Calculations on FePO4 in Cmcm (-2% biaxial strain in the (001) plane) with PBE (remark: doubtful: the average over energy may be far from the value at the Fermi level itself, and can even change the other way) yield an electronic density of states near the Fermi level (within about 0.4 eV) of 0.240 states/eV per atom and a spin polarization near EF of -19.79 %.
With PBE, we obtain for NaSr4Fe10P10 in I4/m an a of 8.501 Å and a unit-cell edge length c of 11.34 Å.
Calculations on Cd2GeO6Sn in R3 with WC yield a calculated smallest direct gap of 0.587 eV.
With PBE, we obtain for NbSbO5 in Cc (-1.6% biaxial strain in the (001) plane) an a of 12.87 Å, a cell parameter along the b axis of 4.804 Å, a unit-cell edge length c of 5.572 Å, a crystallographic density Dx of 5.827 g/cm³, a mean nearest-neighbour distance of 1.921 Å and a smallest first-neighbour distance of antimony of 1.947 Å.